DFT results

According to PET-MAD-S 1.6 (machine-learned potential), Ga4InP4Sb (R3m) has a lowest zone-centre optic mode frequency (negative when imaginary) of 37.39 cm^-1, an average lattice thermal conductivity at room temperature of 18.45 W/mK, a phonon thermal conductivity κ_ph in the plane normal to c at room temperature of 22.25 W/mK, a κ_L along the c axis at room temperature of 10.86 W/mK and an average lattice thermal conductivity of the isotopically pure crystal at room temperature of 18.86 W/mK.

At the HSE06 level, SnGe2O6 (Ima2) shows a lowest zone-centre optic mode frequency (negative when imaginary) of -76.14 cm^-1.

At the LDA level, SiN2 (Pa-3) shows a lowest zone-centre optic mode frequency (negative when imaginary) of 408.4 cm^-1, an average ε_∞ of 5.463, a polarization-averaged long-wavelength refractive index of 2.337 and a linear birefringence (e-ray index minus o-ray index) of 0.000.

According to PBEsol, Cd3Zr2 (P4/nmm) (in the Zr2Au3 lattice) has a lowest zone-centre optic mode frequency (negative when imaginary) of 23.80 cm^-1.

According to PET-OMat-S (machine-learned potential), Zn2La2Ba (Cmmm) (in the BaCa2Zn2 lattice) has a lowest zone-centre optic mode frequency (negative when imaginary) of 27.19 cm^-1.

At the MACE-MPA-0 (machine-learned potential) level, In2Ga4PSb5 (P3m1) (under biaxial strain of +2.4% in the (11-20) plane) shows a lowest zone-centre optic mode frequency (negative when imaginary) of 24.89 cm^-1.

At the r2SCAN level, CaAuF5 (P-1) (+0.5% biaxial strain in the (001) plane) shows a lowest zone-centre optic mode frequency (negative when imaginary) of 68.07 cm^-1, an average ε_∞ of 2.262 and a polarization-averaged long-wavelength refractive index of 1.504.

According to PET-MAD-S 1.6 (machine-learned potential), AgCs2Cl (Cmcm) has a lowest zone-centre optic mode frequency (negative when imaginary) of 26.86 cm^-1.

At the r2SCAN level, Al5AsSb4 (R3m) (under uniaxial strain of +1% in the [1-100] direction) shows a lowest zone-centre optic mode frequency (negative when imaginary) of 40.71 cm^-1.

At the SevenNet-l3i5 (machine-learned potential) level, Y4CS2 (Cmmm) shows a lowest zone-centre optic mode frequency (negative when imaginary) of 94.62 cm^-1.

According to PET-OMat-S (machine-learned potential), AlZnCuTi (Pmmm) has a lowest zone-centre optic mode frequency (negative when imaginary) of 121.4 cm^-1.

At the r2SCAN+D3(BJ) level, AuAgCl4 (C2/c) (+2% biaxial strain parallel to (001), zero out-of-plane strain) shows a lowest zone-centre optic mode frequency (negative when imaginary) of 23.90 cm^-1.

According to r2SCAN, Co2CdP2 (I4/mmm) has a lowest zone-centre optic mode frequency (negative when imaginary) of 116.3 cm^-1.

According to PBEsol, PbCs2Br4 (C2/m) (under biaxial strain of -2% in the (010) plane) has a lowest zone-centre optic mode frequency (negative when imaginary) of 36.13 cm^-1, an average ε_∞ of 3.820 and a polarization-averaged long-wavelength refractive index of 1.954.

At the PBEsol level, Pd2NiTi (P4/mmm) (under 9 GPa) shows a lowest zone-centre optic mode frequency (negative when imaginary) of 146.6 cm^-1.

According to LDA, rock-salt CdS (Fm-3m) (under biaxial strain of -1% in the (110) plane) has a lowest zone-centre optic mode frequency (negative when imaginary) of 142.8 cm^-1.